formula  symmetry  functional  result
BaMg2Ag4Ge2  P4/mmm, tetragonal  DFT (r2SCAN)  ρ(300 K) for 8 nm × 8 nm wire from r2SCAN 29.7 μΩ cm
Na2CuP  Cmcm, orthorhombic  hybrid DFT (HSE06)  calculated electronic band gap 1.3 eV
Ge2As2Te5  P-3m1, trigonal  hybrid DFT (HSE06)  calculated electronic band gap 0.5 eV
CaAl2Si2-type BaCd2As2  -  r²SCAN+rVV10  conduction-band density of states effective mass 0.43 m0; smallest principal value of the conduction-band effective mass tensor 0.09 m0; largest principal value of the conduction-band effective mass tensor 4.70 m0; splitting between the lowest and next conduction bands at the conduction band minimum 1.16 eV; DOS effective mass md* for holes 0.71 m0; hole effective mass in the lightest direction 0.30 m0